Calculated properties

| formula | space group | case | functional | result | measured |
|---|---|---|---|---|---|
| Bi₅Sb₃S₁₂ | #146 | - | r2SCAN+rVV10 | modulus of rigidity 13 GPa; elastic modulus 30 GPa | - |
| Li2CdTe2 | P3m1 | - | HSE06 | computed band gap Eg 1.95 eV | - |
| magnesium niobium selenide MgNb₄Se₈ | #216 | temperature: 600, bands: hse06, carriers: holes, doping: 19 | r2SCAN's bands fitted to HSE06's (with spin-orbit coupling) | SOC-included HSE06 gap of the input bands 0.74 eV | - |
| AlSnSbTe | #160 | - | r2SCAN+rVV10 | bulk modulus K 24 GPa | - |
| Ba8Hf3Zr5O24 | R-3m | - | HSE06 | computed band gap Eg 4.81 eV | - |
| LaSiI | #164 | - | r²SCAN | ratio of the two largest principal plasma energies (smaller/larger) 1; flat-surface absorptance averaged over the solar spectrum 55 %; visible light transmission (VLT) at 200 nm film thickness 1 %; negative of the ratio of the real to the imaginary part of the permittivity at 555 nm 0.00; R(555 nm) 28 %; variation of reflectance R with polarisation at 555 nm 9 points | - |
| NaCa2Ga2N2F | I4/mmm | - | r²SCAN | formation energy per atom -1.34 eV/atom | - |
| strontium aluminum antimonide Sr₅Al₂Sb₆ | #55 | - | r2SCAN+rVV10 | modulus of rigidity 27 GPa; elastic modulus 66 GPa | Sr5Al2Sb6 (Pnma): shear modulus = 18.9 GPa (speed of sound) |